Computed values

Formula  Symmetry  Case  observed  Method  Remark  Result
platinum (Pt)  Fm-3m, #225  (354)-oriented surface, vicinal to (111), no surface reconstruction  Pt (Fm-3m): mean surface energy 2.28 J/m² (at the melting point)  r2SCAN+rVV10 on rescaled PBEsol geometries  not checked against measurements  surface energy 2.2 J/m2
a 6-atom Mn cluster on bare NiAl(110)  -  lowest form found, unreacted with the surface  -  RPBE  the same calculation in r2SCAN+rVV10 missed its lab check  binding energy per atom against isolated adatoms (positive if bound) 0.24 eV; energy to detach one atom as an isolated adatom 0.29 eV; binding energy per atom against free atoms (positive if bound) 2.56 eV; energy to split into adsorbed clusters of 4 and 2 atoms 0.81 eV; energy to split into adsorbed clusters of 3 and 3 atoms 0.82 eV
amorphous InGaZnO_x (In/Ga/Zn molar ratio 1/4/1)  -  O atom (bonded to 1 In, 2 Ga and 1 Zn; to 1 In, 1 Ga and 1 Zn without the defect; 2.41 Å from the defect) at interstitial H (charge -1; as H on metal; nearest metals Zn at 1.7 Å, Zn at 1.7 Å, Ga at 2.6 Å, Ga at 3.1 Å and In at 3.3 Å)  -  r2SCAN  such values missed their lab check; a learned potential made the glass; usually not the lowest form at this charge  quadrupole coupling C_Q of ¹⁷O 4.75 MHz; field-gradient asymmetry η 0.71
O vacancy defect near the interface of an amorphous Al2O3 film with a β-Ga2O3(-201) substrate  -  z = 5.0 Å into a-Al2O3 (z = 0 at interface 1), bonding neighbors: 3 Al  -  TASK  one site in one model; a lower structure may be missing; the same calculation in HSE06 missed its lab check  effective correlation energy U (charge +1) -1.10 eV